Calculated properties

amorphous InGaZnO4 of low density (4.75 g/cm³), H atom (neighbours Ga at 1.59 Å (which has 3 O), In at 2.25 Å (4 O); nearest O at 2.66 and 2.77 Å) at an O vacancy holding one H (charge 0; as H on metal; the missing O was bonded to 2 In and 1 Ga; nearest metals Ga at 1.6 Å, In at 2.3 Å, In at 3.2 Å, Ga at 3.3 Å and In at 3.6 Å) by HSE06 on r²SCAN geometries (remark: a learned potential made the glass; this form is never the stable one in HSE06) => integrated s spin density within the atom's PAW sphere 0.002 electrons